| Compound | Space group | System | Theory | Result |
|---|---|---|---|---|
| Zn4TeSe3 | R-3m | - | r²SCAN+D3(BJ) | volume 24.2 Å³ per atom |
| CaMg3 | P63/mmc | (10-11) surface, 15.7 Å film | PBEsol+D3(BJ) | work function 3.49 eV |